[HSE03] Pt-Au-Cu compound PtAu5Cu6 (Immm), (001)-oriented surface, 17.7 Å thick film: computed energy gap = 0.00 eV
[r²SCAN] Ba-Fe-Cu-Ga compound Ba2Fe3CuGa10 (Cm) (remark: doubtful: it includes the strain energy of another functional's geometry): enthalpy of mixing ΔH_mix from the Immm end members BaFe2Ga5 and BaCu2Ga5 = -5.015 meV/atom
[vdW-DF] Mg-Rh-Ga compound MgRhGa (P31m), Sn_{Mg} defect, on 1 of 9 sublattice sites (remark: doubtful: it includes the strain energy of another functional's geometry): substitution energy E_sub = 0.79 eV
[DFT-LDA] Co (Fm-3m), (111) surface, 18.0 Å film (remark: doubtful: it includes the strain energy of another functional's geometry): specific surface energy = 2.67 J/m^2; vs experimental value: Co (Fm-3m): mean surface energy 1.95 J/m² (solid at melting point)
[HSE] Sc4AgCu (P4/mmm), Cd substituting for Cu, 1 in 4 (remark: doubtful): total spin magnetic moment of the cell = 12.19 μB
[r²SCAN+rVV10] ReOF2 (C2/m), free-standing 2D crystal, 1-layer: cleavage energy = 0.29 J/m^2
[DFT-LDA] gray As (R-3m), sheet, 1 layer: computed energy gap = 1.41 eV; vs experimental value: bulk As (grey amorphous): band gap 1.2 eV (300 K)
[r²SCAN] lithium gallium sulfide (Li5GaS4) (P21/m), I_{S} defect (site 1 of 3), on 1 of 16 sublattice sites: total spin magnetic moment of the cell = 1 μB, maximum spin magnetic moment on a single atom = 0.247 μB